First-principles data

When Pd2CuAgH2 (space group Cmmm) is calculated with DFT-r2SCAN, the density is 9.97 g/cm³, the energy above competing phases is 36 meV/atom, the cohesive energy is 3.33 eV/atom and the states at Fermi level is 0.16 per eV per atom.